Simulation summary

Calculations on C1 Fe2 Si1 Th1 [Cmcm] with r2SCAN+rVV10 yield a volume of 14.8 Å³/atom.
When Cu1 Ga1 S1 Se1 (I-42d) is measured, the optical gap is 1.92 eV (temperature not clearly stated, probably 77 K, absorption) and the optical gap is 1.92 eV (absorption). Calculations on Cu1 Ga1 S1 Se1 [I2₁2₁2₁] with HSE06 hybrid DFT yield a calculated least direct gap of 1.74 eV and a calculated band gap with spin-orbit coupling of 1.72 eV.
With r2SCAN meta-GGA, we obtain for U2Ru12Si7 [P-6] a formation energy of -0.57 eV/atom.
Calculations on ordered Cu₂Te₂.₅Se₀.₅ [Pmmn] with r2SCAN meta-GGA (remark: another defect is cheaper) yield an energy of the cheapest swap of two unlike atoms of 1.04 eV.